{"formula": "InAl3STe5", "sg": "Cm", "xc": "HSE06 hybrid DFT", "electron effective mass [m₀]": 0.31}
{"formula": "HfZrSi4C6", "sg": "Cm", "case": "(001) plane strained biaxially by -1%", "xc": "SevenNet-l3i5 (machine-learned potential)", "E_strain [meV/atom]": 2.607, "average in-plane stress (σ_xx + σ_yy)/2 (tensile > 0) [GPa]": -3.498}
{"formula": "MnRuIr4", "sg": "P2/m", "xc": "PBEsol+SOC", "total magnetic moment per atom [Bohr magnetons per atom]": 0.27}
{"formula": "Sc2CF2", "sg": "P-3m1", "xc": "r2SCAN+rVV10", "remark": "doubtful", "bulk modulus B_0 [GPa]": 89}
{"formula": "VGe2", "sg": "Pnma", "xc": "SOGGA", "remark": "doubtful: it includes the strain energy of another functional's geometry", "ΔH_f [eV atom⁻¹]": -0.26}
{"formula": "Sn5Ge3O8", "sg": "I4mm", "xc": "r2SCAN meta-GGA", "electron effective mass [m₀]": 0.30}
{"formula": "Ba2Pt3HgSn4", "sg": "P-4m2", "xc": "HSEsol+SOC", "remark": "doubtful", "N(E) within ~0.2 eV of E_F [states/eV per atom]": 0.349}
{"formula": "Si3GeSn2", "sg": "P3m1", "xc": "HSE06 hybrid DFT", "remark": "doubtful: it includes the strain energy of another functional's geometry", "ΔH_f [eV atom⁻¹]": 0.17}